Calculations on V1 Zr2 (#187) with r²SCAN (remark: doubtful: it includes the strain energy of another functional's geometry) yield a formation enthalpy of 0.3 eV/atom.